## Si, Mgᵢ defect, charge +2, Td symmetry, atom: the defect's Mg, with 10 Si as neighbours
DFT-r2SCAN results
on-site force constant along the stiffest axis (all other atoms fixed): 8.62 eV/Å²
middle eigenvalue of the on-site force-constant matrix with all other atoms held fixed: 8.61 eV/Å²
smallest eigenvalue of the on-site force-constant matrix with all other atoms held fixed: 8.59 eV/Å²